BeSi₄O₉ (space group Aem2) was studied in HSE, where its electron Fermi-surface complexity factor calculated with the HSE06 hybrid functional equals 1, its effective mass m* of electrons along the axis of smallest mass from the HSE06 hybrid functional equals 0.51 m_0, its HSE06 electron effective mass along the heaviest direction equals 0.53 m_0, its smallest HSE06-calculated vertical energy difference between the electron band and the next band near the CB edge equals 1.06 eV, its assured n-type complexity factor calculated with the HSE06 hybrid functional equals 1 and its assured HSE06 electron DOS effective mass equals 0.52 m_0. Within r2SCAN+rVV10, a neutral Te vacancy in SrPbTe2 (space group P-3m1) (Te-rich) is found to have a ΔE_f of 2.67 eV.